Simulation summary

Y$_{6}$TeO$_{12}$ (R$\bar{3}$) | DFT-r2SCAN | elastic tensor component C$_{15}$: 3.1 GPa
Y$_{2}$RhGa$_{3}$ (Cm) | DFT-r2SCAN | D(E$_{F}$): 0.58 per eV per atom